(010)-oriented BeCdHgTe₃ surface (space group No. 8), thickness t = 4.3 Å
functional: HISS+SOC
computed electronic band gap: 2.9 eV

Al2PAs (space group Pmn21), (100) surface, 5.9 Å film
functional: DFT-HSE06
ionization potential (IP): 6.1 eV

Au₂SbSn₂ (space group No. 36)
functional: DFT-PBEsol
density of states N(E) averaged over approximately EF ± 0.2 eV: 0.412 states/eV per atom
G_VRH: 11.79 GPa
E_VRH: 32.90 GPa
Voigt-Reuss-Hill Poisson ratio ν_VRH: 0.396
speed of sound (longitudinal, polycrystalline): 2.679 km/s
speed of sound (shear waves, polycrystal): 1.113 km/s

Y3PdAl3Si2 (space group P-62m), (10-10) surface, 17.8 Å film
functional: DFT-r2SCAN
density of states N(E) averaged over approximately EF ± 0.2 eV: 0.348 states/eV per atom

MoO₅V (space group No. 85)
functional: PBEsol+DMFT
largest screened d-shell local moment in the paramagnetic phase: 0.804 μB
maximum instantaneous local moment of a d shell: 1.591 μB

F₆NaRe (space group No. 225), Re-site W (W_Re), 1/4 substitution
functional: DFT-r2SCAN
remark: doubtful
total spin magnetic moment of the cell: 7 μB

AsCSb₂Zr₄ (space group No. 164)
functional: PET-OMAD-S (machine-learned potential)
lowest optical phonon frequency at Γ (imaginary shown as negative): 86.35 cm-1

Ba3LaS4 (space group P2/c), (110) surface, 11.1 Å film
functional: vdW-DF2
density of states N(E) averaged over approximately EF ± 0.2 eV: 0.327 states/eV per atom